First-principles data

## orthorhombic Ta6W5Ge (No. 71)
DFT (r2SCAN) results
real part ε_1 of the complex permittivity for 633 nm light: 2.4
optical dielectric constant (imaginary part, 633 nm): 30

## Cs8P2S (Immm)
r2SCAN+rVV10 shifted to the HSE06 gap results
calculated optical absorption onset relative to E_g: 0.49 eV
lowest photon energy with direct absorption coefficient α_dir ≥ 10 μm⁻¹: 2.02 eV
ideal solar cell efficiency for a 0.5 μm thick absorber with direct absorption only: 20.2 %

## tetragonal HfNbSi (No. 139)
DFT (r2SCAN) results
average Bader volume of Hf: 15.3 Å3
average Bader volume of Nb: 15.9 Å3
average Bader volume of Si: 21.9 Å3

## orthorhombic V12Rh3Si (No. 47)
DFT (r2SCAN) results
ΔH_f: -0.40 eV per atom

## monoclinic CaGe2VO7 (No. 5)
r2SCAN+U results
band-gap shift per unit pressure: 1.8 meV/GPa
calculated ∂E_g/∂(ln V): -0.24 eV
calculated a_V (lowest direct gap): -0.45 eV
logarithmic derivative of the magnetic moment with respect to volume: 0.38
incompressibility K: 133 GPa

## ZnSb (P-1)
r2SCAN+rVV10 results
3d orbital population per Zn atom (occupied states): 10
centroid of the occupied Zn 3d PDOS (E_F = 0): -7.70 eV
5s orbital population per Sb atom (occupied states): 1.8
centroid of the occupied Sb 5s PDOS (E_F = 0): -9.68 eV
5p orbital population per Sb atom (occupied states): 4.0
centroid of the occupied Sb 5p PDOS (E_F = 0): -3.05 eV

## tetragonal Sc3RhO (No. 140)
DFT (r2SCAN) results
plasma frequency: 3.00 eV
Fermi-surface rms average of v_F: 2.84 ×10⁵ m/s
bulk resistivity × electron mean free path: 16.7 ×10⁻¹⁶ Ω m²
ħω_p,min: 2.93 eV
largest principal value of ω_p: 3.12 eV
product of resistivity and electron mean free path along the most favourable axis: 16.5 ×10⁻¹⁶ Ω m²

## Cs3Rb2CeF9 (P-3m1)
r2SCAN shifted to the HSE06 gap results
n_⊥c (λ = 589 nm): 1.46
refractive index along the c axis at 589 nm: 1.47